Computed values

zircon-type HoVO₄ (101), outermost layer Ho, subsurface 2 O by DFT-r2SCAN => surface energy per unit area 1.10 J/m²
As2 La1 O2 Y1 Zn2 [P4mm], point defect Cr_{Zn} by DFT-HSE06 => ε(0/-1) − E_v 0.69 eV, E_c − ε(0/-1) 0.88 eV
zinc-blende GeSi [F-43m], point defect Hf_{Si} by r2SCAN with HSE06 band edges => unpaired electron number in the q = +1 state 1, unpaired electron number in the q = 0 state 0.00, unpaired electron number in the q = -1 state 1
wurtzite AlN [P6₃mc], Ti_{Al}–S_{N} complex by PBE0 => ε(+2/+1) − E_v 2.94 eV, ε(+1/0) − E_v 4.39 eV
andalusite (Al₂SiO₅), point defect Al_{Si}, in the growth limit that most favours this defect by r2SCAN with HSE06 band edges => formation energy at the VBM for charge state +1 1.27 eV, formation energy at the VBM for charge state 0 1.44 eV, formation energy at the VBM for charge state -1 3.46 eV
beta-Si₃N₄ [P6₃/m], Ge_{Si}–C_{N} complex by DFT-HSE06 (remark: some electrons of C_N–Ge_Si(-3) may be the host's own; shallow levels aren't counted) => lowest stable q -3 e
wurtzite GaN [P6₃mc], Gaᵢ–Zn_{Ga} complex by DFT-r2SCAN (remark: Zn_Ga–Ga_i(+2) has rearranged away from the named sites) => association energy (Zn_{Ga}′ + Gaᵢ••• -> (Zn_{Ga}-Gaᵢ)••, energy cost of separating the pair) 3.45 eV
Al1 H6 La1 (10-10) [R-3m], outermost layer H, subsurface 2 H and LaAl by DFT-r2SCAN => surface energy per unit area 0.62 J/m²
CoₓNi₁₋ₓSi (x = 0.5) [P2₁3], random-alloy phase by DFT-r2SCAN => enthalpy of formation -0.44 eV atom⁻¹
ferropseudobrookite (FeTi₂O₅), (001) surface, outermost layer O, subsurface Ti, from the bulk band edges by r2SCAN+U => electron affinity 3.84 eV
CdC₄N₂H₄Cl₂ [C2/m], point defect V_{H}, in equilibrium with the host's decomposition products by r2SCAN+rVV10 with HSE06 band edges => formation energy with the Fermi level at midgap 1.41 eV
Gd5 Ir2 (110) [C2/c], outermost layer Gd, subsurface Ir by DFT-r2SCAN => workfunction 2.98 eV